DFT results

formula	case	theory	remark	log10 k (Eyring, per bond, k in s⁻¹, 80 °C, 1 M etchant)
the aqueous cleavage of the Si-N bond of Si(NH2)2F-NHSiH3 (a cluster model of silicon nitride) by HF	no further explicit waters, etchant at 1 mol/L, associative path	PBE0-D3(BJ)/SMD//B3LYP-D4	this method missed its lab check; the change with temperature is unreliable; probably overstates the barrier, as another protonated group would leave first; ωB97M-V's Si-N barriers are far below those from measured etch rates	-5.1